DFT results

Q: What does optB88-vdW//rev-vdW-DF2 give for the reaction WOCl4(g) + 2 Zn(C2H5)2(g) → W(s) + 2 ZnCl2(g) + 3/2 C2H4(g) + 2 C2H6(g) + CO(g) + H2(g) (remark: this method missed its lab check, putting depositions too far uphill)?
A: The electronic reaction energy is 0.08 eV, the reaction free energy with each gas at 1 bar (200 °C) is -3.00 eV, the reaction free energy with each gas at 1 bar (300 °C) is -3.57 eV and the reaction free energy with each gas at 1 bar (400 °C) is -4.13 eV.

Q: What does rev-vdW-DF2 give for the reaction TiCpCl3(g) + 7/2 SiH3CH3(g) → TiSi2(s) + 17/6 CH3CCH(g) + 3/2 SiCl2(g) + 22/3 H2(g) (remark: this method missed its lab check, putting depositions too far uphill)?
A: The electronic reaction energy is 9.32 eV, the reaction free energy with each gas at 1 bar (200 °C) is 4.14 eV, the reaction free energy with each gas at 1 bar (300 °C) is 3.23 eV and the reaction free energy with each gas at 1 bar (400 °C) is 2.30 eV.